Simulation summary

We ran r²SCAN+rVV10 on monoclinic PmPr2Cs3Se6 (C2/m) and found that its Pm–Se nearest-neighbor distance is 2.97 Å, its Pr–Se nearest-neighbor distance is 3.00 Å and its Cs–Se nearest-neighbor distance is 3.58 Å.